We ran r2SCAN on a-Si0.79Sr0.21O1.32N0.31 (remark: a learned potential made the glass) and found that its zero-frequency dielectric constant is 7.32.
We ran r2SCAN with HSE06's shift on a-TiO2–Nb2O5 (93 mol% TiO2, 7 mol% Nb2O5) (remark: a learned potential made the glass) and found that its computed Tauc gap is 4.03 eV and its RI at 633 nm is 2.417.
We ran r2SCAN with HSE06's shift on a-Hf0.57Al0.26Ba0.17O1.5N0.13 (remark: a learned potential made the glass) and found that its computed Tauc gap is 4.65 eV and its RI at 633 nm is 1.971.
We ran r2SCAN+rVV10 on a-(HfO2)0.716(TiO2)0.232(Sc2O3)0.053 (remark: a learned potential made the glass) and found that its density is 7.930 g/cc, its Young's modulus is 149 GPa, its mean cation coordination number is 6.33, its average bond distance is 2.078 Å and its formation energy per atom is -3.65 eV atom⁻¹.
When a-Ge50S50 is calculated with r2SCAN+rVV10 (remark: a learned potential made the glass), the density is 3.679 g/cc, the Young's modulus is 35.2 GPa, the mean coordination number (MCN) is 2.96, the average bond distance is 2.372 Å and the formation energy per atom is -0.165 eV atom⁻¹.
When a-Ge27As5Te68 (at.%) is calculated with r2SCAN+rVV10 (remark: a learned potential made the glass), the density is 5.397 g/cc, the Young's modulus is 20.7 GPa, the mean coordination number (MCN) is 2.64, the average bond distance is 2.674 Å and the formation energy per atom is 0.0676 eV atom⁻¹.
We ran r2SCAN with HSE06's shift on a-SnO2–Al2O3 (88.9 mol% SnO2, 11.1 mol% Al2O3) (remark: a learned potential made the glass) and found that its computed Tauc gap is 2.48 eV and its RI at 633 nm is 2.021.
We ran r2SCAN with HSE06's shift on a-(Ta2O5)0.491(Nb2O5)0.327(SiO2)0.182 (remark: a learned potential made the glass) and found that its computed Tauc gap is 4.37 eV and its RI at 633 nm is 2.051.
When a-Si52N48 (2.558 g/cm3) is calculated with r2SCAN+rVV10 (remark: a learned potential made the glass), the Young's modulus is 184 GPa, the mean coordination number (MCN) is 3.49, the average bond distance is 1.870 Å, the formation energy per atom is -0.782 eV atom⁻¹ and the pressure P is -4.9 GPa.
When a-Sb46Te54 (at.%) is calculated with r2SCAN with HSE06's shift (remark: a learned potential made the glass), the RI at 1550 nm is 5.329.
When a-In2O3–Ga2O3–ZnO (61.3 mol% In2O3, 18.9 mol% Ga2O3, 19.8 mol% ZnO) is calculated with r2SCAN+rVV10 (remark: a learned potential made the glass), the density is 6.517 g/cc, the Young's modulus is 108 GPa, the mean cation coordination number is 5.31, the average bond distance is 2.100 Å and the formation energy per atom is -1.81 eV atom⁻¹.
When a-SiO2–Al2O3–La2O3 (87 mol% SiO2, 7.3 mol% Al2O3, 5.6 mol% La2O3) is calculated with r2SCAN with HSE06's shift (remark: a learned potential made the glass), the RI at 633 nm is 1.564.